First-principles data

rhombohedral Ga3AlZnCdO8 in R3m by PBEsol+U → mixing energy relative to CdZnGa4O8 and CdZnAl4O8 in the F-43m structure 3.908 meV atom⁻¹
CdZnAl2Ga2O8 in Imm2 by LAK (remark: doubtful: it includes the strain energy of another functional's geometry) → mixing energy relative to CdZnGa4O8 and CdZnAl4O8 in the F-43m structure 5.105 meV atom⁻¹